Compound, System, Method, Remark, "Binding energy of the Mo 3d5/2 photoemission line (zero at the Fermi level, calibrated using one measured line) [eV]", Mo 3d5/2 core-level shift with respect to the substrate line [eV], ΔBE_initial(Mo 3d5/2) vs. substrate peak [eV], Screening component of the substrate-referenced molybdenum 3d5/2 binding-energy shift [eV]
(110) surface of molybdenum with a 2×1 superstructure of oxygen in threefold hollows at half-monolayer coverage, "Mo atom (bonded to 6 C) of intact adsorbed Mo(CO)6, coverage = 0.89/nm2", r2SCAN ΔSCF on r2SCAN+rVV10 geometries, "its lab check passed, but had no case like this; at best metastable, as a reacted form is lower; less sure for a transition metal in a compound", 227.92, 0.03, -0.79, 0.82